a-InGaZnO₄ cooled at a rate of 270 × 10¹² K/s, Zn atom (bonded to 4 O; 2.84 Å from the defect) at interstitial H (charge -1; as a hydroxyl; nearest metals In at 2.5 Å, In at 2.5 Å, In at 2.8 Å, Zn at 2.8 Å and In at 3.0 Å)
functional: r2SCAN
remark: such values missed their lab check; a learned potential made the glass; metals trap two of the electrons, and in HSE06 such forms are almost never as stable as charge +1
⁶⁷Zn quadrupole coupling constant (C_Q): 25.6 MHz
EFG tensor asymmetry: 0.67

a-In–Ga–Zn–O with cation ratio In:Ga:Zn = 2:1:1, Zn atom (bonded to 4 O at 1.90 to 2.09 Å), defect-free, quenched sample 3
functional: LAK on r²SCAN geometries
remark: such values missed their lab check; a learned potential made the glass
⁶⁷Zn quadrupole coupling constant (C_Q): 27.2 MHz

amorphous gallium zinc oxide with an atomic Ga:Zn ratio of 1:5, Zn atom (bonded to 3 O and 1 H; to 3 O without the defect; 1.73 Å from the defect) at interstitial H (charge -1; as H on metal; nearest metals Zn at 1.6 Å, Zn at 1.7 Å, Zn at 3.2 Å, Zn at 3.2 Å and Zn at 3.2 Å)
functional: r2SCAN
remark: such values missed their lab check; a learned potential made the glass; usually not the lowest form at this charge
⁶⁷Zn quadrupole coupling constant (C_Q): -20.1 MHz
EFG tensor asymmetry: 0.75

a-In–Ga–Zn–O with cation ratio In:Ga:Zn = 2:1:2, Zn atom (bonded to 4 O; 3.93 Å from the defect) at interstitial H (charge +1; as a hydroxyl; nearest metals In at 2.5 Å, Zn at 2.7 Å, In at 2.8 Å, Ga at 2.9 Å and In at 3.1 Å)
functional: HSE06 on r²SCAN geometries
remark: such values missed their lab check; a learned potential made the glass
⁶⁷Zn quadrupole coupling constant (C_Q): 28.7 MHz

a-In–Ga–Zn–O with cation ratio In:Ga:Zn = 1:3:6, Zn atom (bonded to 3 O; 2.52 Å from the defect) at interstitial H (charge -1; as a hydroxyl; nearest metals Zn at 2.4 Å, Zn at 2.5 Å, Ga at 2.8 Å, Ga at 2.9 Å and Zn at 2.9 Å)
functional: LAK on r²SCAN geometries
remark: such values missed their lab check; a learned potential made the glass; it may ionize in a larger cell; metals trap two of the electrons, and in HSE06 such forms are almost never as stable as charge +1
⁶⁷Zn quadrupole coupling constant (C_Q): -21.6 MHz

a-In–Ga–Zn–O with cation ratio In:Ga:Zn = 1:1:2, Zn atom (bonded to 4 O; 3.59 Å from the defect) at interstitial H (charge +1; as a hydroxyl; nearest metals Zn at 2.3 Å, Zn at 2.5 Å, Ga at 2.5 Å, In at 2.9 Å and Ga at 3.0 Å)
functional: r2SCAN
remark: such values missed their lab check; a learned potential made the glass; the sign means little, as η is near 1
⁶⁷Zn quadrupole coupling constant (C_Q): -23.0 MHz
EFG tensor asymmetry: 0.99

a-In–Ga–Zn–O with cation ratio In:Ga:Zn = 1:1:4, Zn atom (bonded to 4 O; 3.13 Å from the defect) at interstitial H (charge -1; as H on metal; nearest metals Zn at 1.6 Å, Zn at 2.0 Å, Zn at 2.5 Å, Zn at 2.7 Å and Zn at 3.1 Å)
functional: LAK on r²SCAN geometries
remark: such values missed their lab check; a learned potential made the glass; usually not the lowest form at this charge
⁶⁷Zn quadrupole coupling constant (C_Q): -18.0 MHz

a-In–Ga–Zn–O with cation ratio In:Ga:Zn = 5:1:6, Zn atom (bonded to 4 O at 1.95 to 1.99 Å), defect-free, quenched sample 4
functional: r2SCAN
remark: such values missed their lab check; a learned potential made the glass; the sign means little, as η is near 1
⁶⁷Zn quadrupole coupling constant (C_Q): 13.2 MHz
EFG tensor asymmetry: 0.93

amorphous In-Zn oxide (In:Zn = 2:1), Zn atom (bonded to 4 O at 1.90 to 2.12 Å), defect-free, quenched sample 2
functional: r2SCAN
remark: such values missed their lab check; a learned potential made the glass
⁶⁷Zn quadrupole coupling constant (C_Q): 21.1 MHz
EFG tensor asymmetry: 0.62

a-In–Ga–Zn–O with cation ratio In:Ga:Zn = 1:3:2, Zn atom (bonded to 4 O; 2.85 Å from the defect) at interstitial H (charge -1; as H on metal; nearest metals Zn at 1.6 Å, Ga at 1.8 Å, Zn at 2.8 Å, Zn at 2.9 Å and Ga at 2.9 Å)
functional: LAK on r²SCAN geometries
remark: such values missed their lab check; a learned potential made the glass; usually not the lowest form at this charge
⁶⁷Zn quadrupole coupling constant (C_Q): 26.3 MHz

amorphous indium zinc oxide with an atomic In:Zn ratio of 1:3, Zn atom (bonded to 4 O; 3.86 Å from the defect) at an O vacancy holding two H (charge +2; as one H on metal and a hydroxyl; the missing O was bonded to 1 In and 3 Zn; nearest metals Zn at 2.0 Å, Zn at 2.3 Å, Zn at 2.4 Å, In at 2.4 Å and Zn at 3.2 Å)
functional: r2SCAN
remark: such values missed their lab check; a learned potential made the glass
⁶⁷Zn quadrupole coupling constant (C_Q): -14.7 MHz
EFG tensor asymmetry: 0.78

a-In–Ga–Zn–O with cation ratio In:Ga:Zn = 10:1:1, Zn atom (bonded to 4 O; 2.74 Å from the defect) at an O vacancy (charge +2; the missing O was bonded to 3 In and 1 Zn; nearest metals In at 2.5 Å, In at 2.5 Å, In at 2.6 Å, Zn at 2.7 Å and In at 3.3 Å)
functional: HSE06 on r²SCAN geometries
remark: such values missed their lab check; a learned potential made the glass
⁶⁷Zn quadrupole coupling constant (C_Q): 30.1 MHz

amorphous indium zinc oxide with an atomic In:Zn ratio of 1:1, Zn atom (bonded to 4 O; 3.44 Å from the defect) at interstitial H (charge -1; as a hydroxyl; nearest metals Zn at 2.2 Å, Zn at 2.4 Å, In at 2.6 Å, In at 2.6 Å and In at 2.7 Å)
functional: LAK on r²SCAN geometries
remark: such values missed their lab check; a learned potential made the glass; metals trap two of the electrons, and in HSE06 such forms are almost never as stable as charge +1; includes a lasting rearrangement of the glass
⁶⁷Zn quadrupole coupling constant (C_Q): 16.5 MHz

amorphous indium zinc oxide with an atomic In:Zn ratio of 1:5, Zn atom (bonded to 4 O; 2.65 Å from the defect) at interstitial H (charge +1; as a hydroxyl; nearest metals Zn at 2.4 Å, Zn at 2.5 Å, Zn at 2.5 Å, Zn at 2.6 Å and Zn at 2.7 Å)
functional: r2SCAN
remark: such values missed their lab check; a learned potential made the glass; includes a lasting rearrangement of the glass
⁶⁷Zn quadrupole coupling constant (C_Q): 29.2 MHz
EFG tensor asymmetry: 0.31

amorphous In-Ga-Zn oxide (In:Ga:Zn = 3:1:2), Zn atom (bonded to 4 O at 1.93 to 1.98 Å), defect-free, quenched sample 6
functional: r²SCAN with semicore states
remark: such values missed their lab check; a learned potential made the glass; the sign means little, as η is near 1
⁶⁷Zn quadrupole coupling constant (C_Q): -21.4 MHz

a-In–Ga–Zn–O with cation ratio In:Ga:Zn = 4:2:3, Zn atom (bonded to 4 O; 3.89 Å from the defect) at an O vacancy (charge 0; the missing O was bonded to 3 In and 1 Zn; nearest metals In at 1.8 Å, Zn at 1.8 Å, In at 2.5 Å, In at 3.1 Å and Zn at 3.6 Å)
functional: LAK on r²SCAN geometries
remark: such values missed their lab check; a learned potential made the glass
⁶⁷Zn quadrupole coupling constant (C_Q): 34.0 MHz